Computed values

We ran r2SCAN on a (311)-oriented surface of purple plague (gold dialuminide) (space group Fm-3m, No. 225) (film thickness 9.1 Å) and found that its density of states within about 0.2 eV of the Fermi level is 0.458 states/eV per atom.